DFT results

crystal; space group; system; functional; remark; result
triclinic MgSO3·5H2O; P1, #1; -; r²SCAN+rVV10; -; incompressibility 33 GPa
tetragonal Zr2AgSi; I4/mcm, #140; -; r2SCAN; -; cell volume per atom 19.2 A^3/atom
Ga2Ge3N4; P21; -; r2SCAN; -; "ρ 5.56 g/cm³; E_hull (compound itself excluded from the hull) 84 meV/atom; atomisation energy per atom 4.32 eV per atom"
tetragonal ZnFeInO4; P4122, #91; -; r²SCAN+U; -; "ρ 6.13 g/cm³; E_hull (compound itself excluded from the hull) 61 meV/atom"
D022 VPd3; I4/mmm; (001) surface; r2SCAN; -; workfunction 4.48 eV
(21-30)-oriented hexagonal BeS surface; P63mc, #186; -; r2SCAN; -; surface energy per unit area 0.73 J/m²
monoclinic Ba2AgAu6; Pm, #6; -; r2SCAN; -; cell volume per atom 25.2 A^3/atom
YCr2As3; P21/m; -; r²SCAN+rVV10; -; "ρ 6.04 g/cm³; E_hull (compound itself excluded from the hull) 46 meV/atom; atomisation energy per atom 4.34 eV per atom; D(EF) 0.15 per eV per atom"
monoclinic Ba2SmMgN3; P21/m, #11; -; r2SCAN; -; cell volume per atom 22.0 A^3/atom
monoclinic FeScGaAlN4; Cm, #8; -; r2SCAN; -; cell volume per atom 11.1 A^3/atom
rhombohedral LiBe4P3; R-3m, #166; -; HSE06; -; calculated energy band gap 1.45 eV
NiRh4Bi5; Cmmm; -; r²SCAN+rVV10; the magnetic order is undecided; "maximum local magnetic moment 0.50 μB; Js 0.01 T; magnitude of the spin polarisation P at the Fermi energy 8 %; energy by which FM order is favored over the best competing order -2 meV per magnetic atom"